DFT results

1. LiHSe (space group Cc), v_H[0] defect, supercell size: 72 atoms, reference: pure elements: r²SCAN+rVV10 (remark: doubtful: it includes the strain energy of another functional's geometry) ΔEf 1.2 eV
2. Au4Hf2ZrSn4 (space group I-42m), neutral Sn vacancy (site 2 of 2), 33-atom cell, from the pure elements: PET-MAD-S 1.6 (machine-learned potential) ΔEf 2.4 eV
3. HfZrSn2S8 (space group I-4m2), v_Sn[0] defect (site 1 of 2), supercell size: 24 atoms, reference: pure elements: HSE06 ΔEf 3.9 eV
4. Cs2SnCl4Br2 (space group I4/mmm), Cu_i[0] defect, supercell size: 36 atoms, reference: pure elements: r2SCAN ΔEf 1.4 eV
5. Sr2Zn3InAl4 (space group P-4m2), v_Zn[0] defect (4-fold site), supercell size: 30 atoms, reference: pure elements: r2SCAN ΔEf 1.2 eV
6. SrPt3 (space group R-3m), v_Pt[0] defect (site 1 of 3), in the strontium-rich limit, using a cell of 36 atoms: MACE-MPA-0 (machine-learned potential) ΔEf 0.9 eV
7. Fe2B2O5 (space group P-1), v_O[0] defect (site 5 of 5), supercell size: 36 atoms, reference: pure elements: LDA (remark: doubtful: it includes the strain energy of another functional's geometry) ΔEf 6.3 eV
8. In3Ga4P6As (space group Cm), As_Ga[0] defect (site 4 of 4), supercell size: 28 atoms, reference: pure elements: r2SCAN ΔEf 2.7 eV
9. CsKZnSn (space group Ama2), v_Cs[0] defect, supercell size: 32 atoms, reference: pure elements: SevenNet-l3i5 (machine-learned potential) ΔEf 0.3 eV
10. CaLa2Ag6 (space group P6/mmm), neutral Ag vacancy, 27-atom cell, from the pure elements: PET-MAD-S 1.6 (machine-learned potential) ΔEf 0.9 eV
11. BaPd4SnP2 (space group P4/mmm), v_Pd[0] defect, supercell size: 32 atoms, reference: pure elements: HSE06 (remark: doubtful: it includes the strain energy of another functional's geometry) ΔEf 1.6 eV
12. Ge5Si2C (space group Cmm2), v_C[0] defect, supercell size: 32 atoms, reference: pure elements: r²SCAN+SOC (remark: doubtful: it includes the strain energy of another functional's geometry) ΔEf -0.3 eV
13. InGa3P3As (space group Cm), P_Ga[0] defect (site 1 of 4), supercell size: 32 atoms, reference: pure elements: r2SCAN ΔEf 3.0 eV
14. YAg9Bi2 (space group P-1), neutral Ag vacancy (site 3 of 3), 36-atom cell, from the pure elements: r2SCAN ΔEf 0.5 eV
15. Rh2Cu (space group P-3m1), Cu_Rh[0] defect, in the rhodium-rich limit, using a cell of 27 atoms: r²SCAN+D3(BJ) ΔEf 0.0 eV
16. In2AlAs2Sb (space group P1), neutral As vacancy (site 3 of 4), 24-atom cell, from the pure elements: HSE06 (remark: doubtful: it includes the strain energy of another functional's geometry) ΔEf 2.5 eV